Calculated properties

Crystal & System & Theory & Remark & Result \\
\hline
clean tungsten (110) surface & reaction [C4H9S]* + HfCpCl3 → Cl* + [C4H9S]Hf(C5H5)Cl2 (HfCpCl3 = trichloro(cyclopentadienyl)hafnium) at a full inhibitor layer of butanethiol (bound by BuSH → C4H9S* + ½ H2; 6.1 per nm²), less one molecule per cell,, 1.48 nm² cell, gas at 10 Pa & transition-state theory on optB88-vdW//r2SCAN+rVV10 & not checked against measurements; from a constrained structure, not a true saddle; the reference layer relaxed to a lower form; with estimated vibrations & log10 of the surface reaction rate constant relative to the adsorbed state, k in s⁻¹, T = 250 °C -6.5 \\
methylated amorphous SiO$_2$ with 2.8 × 10¹⁴ Si-CH$_3$/cm² and 1.4 × 10¹⁴ OH/cm² (SiOCH model) & reaction [C7H17NO2Si]H* + Ru(EtCp)2 → [C7H17NO2Si]Ru(EtCp)* + EtCpH (Ru(EtCp)2 = bis(ethylcyclopentadienyl)ruthenium) at a full inhibitor layer of (3-aminopropyl)triethoxysilane (bound by APTES + H* → SiC7H18NO2* + C2H6O; 0.7 per nm²), 1.45 nm² cell, gas at 10 Pa & transition-state theory on optB88-vdW//r2SCAN+rVV10 & not checked against measurements; one patch of a glass that a learned potential made; the separated products may be too high; the slab may have a lower form; with estimated vibrations & E$_a$,des of the gaseous product at 250 °C (Arrhenius) 1.00 eV; log10 k in s⁻¹ for the product desorption step at 250 °C 9.5 \\
clean copper (111) surface & reaction C2H5S* → C2H5* + S* at a full inhibitor layer of diethyl disulfide (bound by Et2S2 → 2 C2H5S*; 2.7 per nm²), 1.48 nm² cell & transition-state theory on optB88-vdW//r2SCAN+rVV10 & r2SCAN+rVV10 missed its lab check on layers' densities and losses; the product can fall back, so it assumes a further step that takes 1 s; the products may lie far above their lowest places; with estimated vibrations & log10 of the site-normalised net rate (s⁻¹) at 150 °C, parallel reactions not considered -4.7; log10 of the site-normalised net rate (s⁻¹) at 250 °C, parallel reactions not considered -3.9; log10 of the site-normalised net rate (s⁻¹) at 350 °C, parallel reactions not considered -3.3; log10 of the site-normalised net rate (s⁻¹) at 450 °C, parallel reactions not considered -2.9 \\
bare TiN(100) surface & reaction [C4H9S]* + TiBr4 → Br* + [C4H9S]TiBr3 at a full inhibitor layer of butanethiol (bound by BuSH → C4H9S* + ½ H2; 5.6 per nm²), less one molecule per cell,, 1.78 nm² cell, gas at 10 Pa & transition-state theory on rev-vdW-DF2//r2SCAN+rVV10 & not checked against measurements; from a constrained structure, not a true saddle; the reference layer relaxed to a lower form; with estimated vibrations & log10 of the surface reaction rate constant relative to the adsorbed state, k in s⁻¹, T = 400 °C -4.6 \\
bare Ru(0001) & reaction RuO4 → RuO3* + O* at a full inhibitor layer of diethyl sulfide (bound by Et2S → C2H5S* + C2H5*; 2.5 per nm²), less one molecule per cell,, 1.57 nm² cell & optB88-vdW//r2SCAN+rVV10 & not checked against measurements; from a constrained structure, not a true saddle; the inhibitors move aside, over an unknown barrier & energy of the transition state with respect to the separated reactants -4.42 eV; change in transition-state energy on inhibition, inhibited minus uninhibited, most favourable site on each surface 0.14 eV \\
a-HfO$_2$ (6.7 OH/nm²) & reaction HfCl4 → HfCl3* + Cl* at a full inhibitor layer of octylphosphonic acid (bound by OctPO3H2 + OH* → PC8H17O3* + H* + H2O; 5.0 per nm²), 1.19 nm² cell, gas at 10 Pa & transition-state theory on optB88-vdW//r2SCAN+rVV10 & not checked against measurements; from a constrained structure, not a true saddle; one patch of a glass that a learned potential made; the final products' energy is unknown; the reference layer relaxed to a lower form; with estimated vibrations & log10 of the site-normalised net rate (s⁻¹) at 150 °C, parallel reactions not considered -42.0; log10 of the site-normalised net rate (s⁻¹) at 250 °C, parallel reactions not considered -34.3; log10 of the site-normalised net rate (s⁻¹) at 350 °C, parallel reactions not considered -29.0 \\
clean molybdenum (110) surface & reaction C5H15N2Si* → CH3* + C4H12N2Si* at a full inhibitor layer of tris(dimethylamino)(methyl)silane (bound by SiMe(NMe2)3 → SiC5H15N2* + C2H6N*; 1.3 per nm²), 1.54 nm² cell & r2SCAN+rVV10 & - & Si–C separation at the saddle point for the bond that breaks 2.34 angstrom; lower bound on the magnitude of the imaginary vibrational frequency at the transition state 130 cm^-1; zero-point energy (ZPE) correction to the activation barrier -0.09 eV \\